DFT results

formula & case & functional & remark & nearest-neighbour Al-Cu distance of the antisite atom [Å] & minimum Al-Al interatomic distance measured from the antisite atom [Å] & volume of the Voronoi polyhedron around the Al antisite atom [Å³] \\
\hline
Al substituting for Cu at the coincidence interface of Al-terminated θ-CuAl2(001) with Ta-terminated WC-type TaN(0001) & most stable site, one antisite atom per 1.08 nm², matched at 3:15 surface cells, rotated by 15°, TaN strained by 0.1% and -3.7% & DFT (r2SCAN) & an idealized interface, with no sites tried inside the TaN & 2.44 & 2.56 & 15.5 \\